According to RPBE//rev-vdW-DF2, adsorbed Al(CH2CHCH2)I on Al/Ir-terminated IrAl(110) (remark: the same calculation in rev-vdW-DF2 missed its lab check) has an E_form using solid Al and CH4, HI and H2 gases as references of 0.93 eV. At the rev-vdW-DF2 level, CH3CH(CH3)O* on Cu(111) (remark: this method missed its lab check) shows a ΔE_form with CH4, H2O and H2 gases as the energy reference of 1.67 eV. At the RPBE//rev-vdW-DF2 level, HCO on ethylbenzene-modified Mo(110) (1.7 ethylbenzene molecules nm⁻²) (1.75 nm² cell, PhEt: ethylbenzene) (remark: the same calculation in rev-vdW-DF2 missed its lab check on clean surfaces; the search may have missed a lower arrangement of the layer) shows a ΔE_form with CH4, H2O and H2 gases as the energy reference of 1.04 eV. At the RPBE//rev-vdW-DF2 level, CH3CHCHC* on W(110) (remark: the same calculation in rev-vdW-DF2 missed its lab check) shows an energy of formation from CH4(g) and H2(g) of 3.68 eV.